First-principles data

Q: What does r2SCAN meta-GGA give for the (111) surface of Sr5Pt6Ga6 (Im-3m)?
A: The γ_surf is 0.9 J m-2.

Task: estimate the r2SCAN meta-GGA result for the (203) surface of tetragonal nickel digermanide (P4/mbm, no. 127) (NSP calculation).
Answer: γ_surf 0.9 J m-2

Q: What does r2SCAN meta-GGA give for the (110) surface of B2 MnV?
A: The γ_surf is 2.2 J m-2.

Task: estimate the r2SCAN meta-GGA result for the (010) surface of orthorhombic W2TaB3 (Cmcm, no. 63).
Answer: γ_surf 2.8 J m-2

Task: estimate the r2SCAN meta-GGA result for the (001) surface of tetragonal ZnMgO2 (P4/mmm, no. 123).
Answer: γ_surf 1.0 J m-2

Q: What does r2SCAN meta-GGA give for the (100) surface of LaPdGa6 (P4/mmm)?
A: The γ_surf is 0.9 J m-2.

Task: estimate the r2SCAN meta-GGA result for the (130) surface of orthorhombic Al3CuPN5 (C2221, no. 20) (remark: may be polar).
Answer: γ_surf 2.4 J m-2

Task: estimate the r2SCAN+U+rVV10 result for the (001) surface of Ni(BF4)F (Pnma).
Answer: γ_surf 0.3 J m-2

Q: What does r2SCAN+rVV10 give for the (102) surface of KPtGa4Ge2 (P4/mmm) (remark: perhaps lowered by a distortion)?
A: The γ_surf is 0.7 J m-2.

Q: What does r2SCAN+rVV10 give for the (311) surface of zinc-blende BP (F-43m) (remark: may be polar)?
A: The γ_surf is 2.4 J m-2.

Task: estimate the r2SCAN meta-GGA result for the (111) surface of WOsSi (F-43m).
Answer: γ_surf 2.5 J m-2

Task: estimate the r2SCAN meta-GGA result for the (001) surface of monoclinic Be4Sr3BaF16 (Pm, no. 6).
Answer: γ_surf 0.5 J m-2

Q: What does r2SCAN meta-GGA give for the (010) surface of monoclinic Ba3Si6O12N2 (Cm, no. 8) (remark: perhaps lowered by a distortion)?
A: The γ_surf is 1.5 J m-2.

Q: What does r2SCAN meta-GGA give for the (10-10) surface of trigonal Li23N8H (P3m1, no. 156) (remark: may be polar)?
A: The γ_surf is 1.3 J m-2.

Q: What does r2SCAN meta-GGA give for the (1-12) surface of triclinic TiZn4Mg11S16 (P1, no. 1)?
A: The γ_surf is 0.6 J m-2.

Task: estimate the r2SCAN+rVV10 result for the (111) surface of RbMgWN3 (Cmcm).
Answer: γ_surf 1.1 J m-2

Task: estimate the r2SCAN meta-GGA result for the (001) surface of monoclinic BeBi2S4 (P21/c, no. 14).
Answer: γ_surf 0.4 J m-2

Q: What does r2SCAN+rVV10 give for the (010) surface of triclinic Au2SiS3 (P-1, no. 2)?
A: The γ_surf is 0.4 J m-2.

Q: What does r2SCAN meta-GGA give for the (100) surface of triclinic AlCoGeO5 (P-1, no. 2) (NSP calculation) (remark: may be polar)?
A: The γ_surf is 2.1 J m-2.

Task: estimate the r2SCAN meta-GGA result for the (001) surface of SrCa3Lu8O16 (Pmn21).
Answer: γ_surf 1.3 J m-2

Q: What does r2SCAN meta-GGA give for the (001) surface of tetragonal Zn2Be2Ni4Si (I4mm, no. 107)?
A: The γ_surf is 1.4 J m-2.

Task: estimate the r2SCAN+rVV10 result for the (001) surface of tetragonal SnHgAg2Te4 (I-42m, no. 121).
Answer: γ_surf 0.3 J m-2

Task: estimate the r2SCAN meta-GGA result for the (110) surface of In2Cr3O12 (Ia-3d) (no spin).
Answer: γ_surf 0.7 J m-2

Q: What does r2SCAN meta-GGA give for the (210) surface of FeB-type PtY?
A: The γ_surf is 1.1 J m-2.